Calculated properties

Task: estimate the rev-vdW-DF2//r2SCAN+rVV10 result for the reaction O-SiHCl2* + H2O → O-SiCl2(OH)* + H2 (co-reactant's ligand exchange; following O-H* + SiHCl3 → O-SiHCl2* + HCl; the grafted Si is bonded to one O of the surface) on α-cristobalite SiO2(101) with 4.9 single silanols per nm² (1.63 nm² cell) (remark: not checked against measurements).
Answer: binding energy of the reactant to the surface (negative if bound) -0.66 eV, reaction energy after byproduct desorption, relative to the separated reactants -1.08 eV, reaction energy from separated reactants to separated products at the most favorable site found -1.21 eV, reaction energy ΔEr before product desorption, referenced to the separated reactants -1.15 eV and desorption energy of the gaseous byproduct 0.06 eV

Q: What does rev-vdW-DF2//r2SCAN+rVV10 give for the reaction O-H* + Si2Cl6 → O-Si(SiCl3)Cl2* + HCl (first ligand exchange; SiCl3 = trichlorosilyl) on OH/H-terminated Si(100)-(2×1) (one of each per dimer, all OH on the same side of the dimer row) (simulation box cross-sectional area: 1.18 nm2) (remark: not checked against measurements)?
A: The binding energy of the reactant to the surface (negative if bound) is -0.63 eV, the reaction energy after byproduct desorption, relative to the separated reactants is -0.64 eV, the reaction energy ΔEr before product desorption, referenced to the separated reactants is -0.77 eV and the desorption energy of the gaseous byproduct is 0.14 eV.

Task: estimate the RPBE//r2SCAN+rVV10 result for the etch step (*Ge)SiBr3 + Br(g) → *Ge• + SiBr4(g) (Br• breaking the last Si-Ge back bond, from the Si side) on Ge(111) with one H on each top Ge atom (periodic surface cell, 1.25 nm² in area) (remark: not checked against measurements; the gas has taken charge in one state, which semilocal DFT tends to put too low; without the halogen atom's spin-orbit coupling).
Answer: adsorption energy E_ads prior to reaction, with negative values for exothermic adsorption -0.24 eV

Task: estimate the ωB97M-V//r2SCAN+rVV10 with a CCSD(T) cluster correction result for the ligand transfer F* + Hacac → acac* + HF, which hands acac to a top Si atom (originally bonded to 3 N and 1 F) on (0001) face of beta-Si3N4 bearing 6.0 fluorine atoms and 6.0 NH per square nanometer (periodic surface cell, 1.50 nm² in area) (remark: not checked against measurements).
Answer: adsorption energy E_ads prior to reaction, with negative values for exothermic adsorption -0.58 eV, reaction energy ΔE = E(separated products) − E(separated reactants) 0.38 eV, ΔE from separated reactants to adsorbed products, prior to desorption 0.24 eV and desorption energy of the product molecule 0.14 eV